Computed values

When bare MgO(100) is calculated with HSE06 ΔSCF on r²SCAN+rVV10 geometries (remark: its calibration, in a metal, may not carry over), the Mg 2p3/2 binding energy (interior line, about 2 Å deep, referenced to the vacuum level, calibrated to one measured line) is 53.14 eV.